DFT results

When SrNiGe in Pnma (r2SCAN structure, axes b < a < c) is calculated with r2SCAN + SOC, the a-axis ρ₀λ figure of merit in the constant-mean-free-path approximation is 53.7 ×10⁻¹⁶ Ω m², the ρ₀λ product along b (constant mean free path approximation) is 19.0 ×10⁻¹⁶ Ω m², the (ρ₀λ)_c, constant mean free path is 24.1 ×10⁻¹⁶ Ω m² and the resistivity × mean free path (constant MFP, based on direction-averaged conductivity) is 26.6 ×10⁻¹⁶ Ω m².
We ran ωB97M-V/SMD//B3LYP-D4 on the fourth transition state in the aqueous cleavage of the Si-N bond of Si(NH2)3-N(SiH3)2 (a cluster model of silicon nitride) by water (helped by HF) (3 further explicit waters, etchant at 1 mol/L, associative path; at this point: Si-O forms) and found that its Wiberg bond index of the Si–N bond to the leaving group is 0.66, its charge of the central Si in Knizia's intrinsic atomic orbital scheme is 1.71 e, its IAO atomic charge on the departing N atom is -1.32 e and its Wiberg bond index (WBI) for the incipient Si–O bond is 0.22.
We ran ωB97M-V//ωB97X-D3(BJ) on the gas-phase ion-pair formation e⁻ + RuI2 → RuI⁺ + I⁻ + e⁻ (remark: not checked against measurements) and found that its thermochemical threshold at 0 K is 7.53 eV.
When SnO2 (P42/mnm) with Br on 2.08% of the O sites (1.1×10²¹ cm⁻³) (periodic array of neutral dopants, at the undoped r2SCAN lattice, site symmetry m, no spin-orbit coupling) is calculated with HSE06 on r2SCAN geometries (remark: this method missed its lab check; another form is close in energy, and other methods may prefer it), the Burstein–Moss shift of the undoped host at the same electron concentration in the rigid-band approximation is 1.510 eV, the optical mass m_opt of the unperturbed host bands filled to the same electron concentration is 0.386 m_0 and the unscreened ħω_p (undoped host, rigid bands, same electron concentration) is 2.03 eV.
We ran r2SCAN on r2SCAN+rVV10 geometries on a C atom (bonded to 3 H and C) of intact adsorbed BuOH on (2×2)-O/Ru(0001) (0.25 ML, hcp hollow) (0.99 nm⁻² coverage) and found that its atoms-in-molecules (AIM) charge on C in the ground state is 0.03 e.
We ran r2SCAN with HSE06 band edges + a hydrogenic model with r2SCAN's band mass on an interstitial Ru atom in InN (at Δμ(Ru) = -0.97 eV vs. the element) (remark: an unsure finite-size correction; a lower state may be missing; not checked against measurements) and found that its formation energy (charge +1, Fermi level at VBM) is 3.89 eV and its formation energy (charge 0, Fermi level at VBM) is 4.56 eV.
We ran scalar-relativistic MP2 on a pair of neutral Rh and Re atoms in vacuum (classical trajectories on the repulsive branch of the lowest potential curve found, at the stated c.m. energy) (remark: not checked against measurements; less sure, as one determinant describes the pair poorly; far from CCSD(T), as second order isn't enough) and found that its MTCS at 100 eV is 4.82 Å².
We ran r2SCAN meta-GGA on an extra Al atom in amorphous WO3 (charge +3, mean over cells' lowest sites) (remark: a learned potential made the glass) and found that its q_Bader(Al) is 2.61 e and its net magnetic moment (spin) is 0 μB.
We ran ωB97M-V//ωB97X-D3(BJ) on MoH(CO) → MoH + CO (gas phase) (remark: not checked against measurements) and found that its 0 K bond dissociation energy is 0.84 eV.
When a Cl atom (bonded to Si, and to Al of the surface) of intact adsorbed SiH2Cl2 on a-Al₂O₃ with F coverage of 7.2 nm⁻² (0.90 nm⁻² coverage) is calculated with r2SCAN on r2SCAN+rVV10 geometries (remark: one small patch, and a learned potential made the glass; the surface is metastable, as it has a lower form), the atoms-in-molecules (AIM) charge on Cl in the ground state is -0.77 e, the Bader charge of Cl with the core hole (hole charge included) is -0.01 e and the increase in the adsorbate's Bader electron population with the core hole (an overestimate of the charge transfer) is 0.10.
We ran ωB97X-D3(BJ) on gaseous NbBr4⁺ (singlet, cation of: niobium tetrabromide) and found that its center–ligand internuclear distance R(Nb–Br) is 2.328 Å, its smallest Br–Nb–Br valence angle is 109 deg and its largest bromine–niobium–bromine bond angle is 110 deg.
When Ni in solid solution in hexagonal TaN in P6̄m2 (chemical-potential range limited by precipitation of the pure elements or by vacancies forming spontaneously, without other compounds as competing phases) is calculated with optB86b-vdW on r2SCAN geometries (remark: not checked against measurements), the equilibrium activation energy for diffusion by the interstitial mechanism, relative to its most stable site (Ta-rich limit) is 7.10 eV and the equilibrium activation energy for diffusion by the interstitial mechanism, relative to its most stable site (N-rich limit) is 9.77 eV.
We ran LDA on r2SCAN+rVV10 geometries on Ge in place of Al at the 180° domain wall on (10-10) in wurtzite AlN (the zigzag inversion boundary IDB*, charge +1, one defect per 185 Å² of wall) (remark: not checked against measurements; uncorrected for its images' field, which can attract the wall) and found that its binding energy between defect and domain wall, E_b > 0 for attraction is 0.017 eV and its energy difference between the two domains (absolute value) is 0.000 eV.
When a self-supporting film (orientation (100), thickness 1.29 nm) of cubic NiAl in Pm3̄m (9 atomic layers thick, Al-terminated top and bottom, top side covered with 6.1 ordered H adatoms per nm², current in the [011] direction at 300 K) is calculated with r2SCAN meta-GGA (remark: not checked against measurements), the G_ball/W is 14.7 G₀/nm, the conductance per unit cross-section in the ballistic limit is 0.882 ×10¹⁵ S/m², the ratio of ballistic conductance per cross-sectional area to that of the bulk is 0.857, the σ/σ_bulk in the constant relaxation time approximation with τ = τ_bulk is 0.762 and the ballistic conductance ratio G/G_clean (same crystallographic direction) is 0.932.
When brittle cleavage parallel to the (311) crystallographic plane of cubic TiC in Fm3̄m (cleavage between adjacent C and Ti planes spaced 0.65 Å apart) is calculated with r2SCAN+rVV10 on r2SCAN geometries (remark: not checked against measurements; may depend on the slab's thickness; r2SCAN probably overstates the clean faces' magnetism), the relaxed cleavage energy (sum over both faces, 1×1 cell) is 6.88 J m-2.
When wurtzite AlN with Mg on 16.7% of the cation sites and Ti on 16.7% of the cation sites ((0001) film at -2% biaxial strain, one quasi-random Al32Mg8Ti8N48 cell) is calculated with DFT (PBEsol) (remark: not checked against measurements), the a-axis lattice constant is 3.129 Å and the lattice parameter c is 5.098 Å.